First-principles data

Bi2ZnTiO6 in Cm | r²SCAN+D4 | formation energy: -1.88 eV per atom
YNiRuIrPdZn in P4/nmm | r2SCAN meta-GGA | formation energy: -0.23 eV per atom